[rev-vdW-DF2] β-Si3N4(0001) with surface densities of 6.0 nm⁻² for OH and 6.0 nm⁻² for NH, band of the bend of OH bonded to Si (mixed with the Si-O stretch of OH bonded to Si; the lower in wavenumber of 2 such; one mode per cell) at the reacting site after the step O-H* + HfCl4 → O-HfCl3* + HCl, 1.5 nm² cell (remark: such values missed their lab check in r2SCAN+rVV10; the product may have lower forms): harmonic frequency = 819 1/cm